r2SCAN run on Mo₅SiP₄ in P6̄m2, #187 finished: atomic volume = 14.5 Å³/atom
r2SCAN+U run on FeGa₂(PO₄)₃ in Cmcm, #63 finished: shear elastic modulus = 79 GPa, Young modulus = 195 GPa
r2SCAN+U with independent particles and r2SCAN+U's gap, where absorption reaches 1 per μm run on Sr₂La₂TaNbV₂O₁₂ in Pc, #7, gap: own, wavelength: 589, thickness: 30 (remark: by direct transitions alone, 0.26 eV above the indirect gap) finished: optical absorption edge taken at α = 1 μm⁻¹ = 1.36 eV
r2SCAN run on TiP-type HfAs, (101̄2) surface plane finished: surface energy per unit area = 1.41 J m-2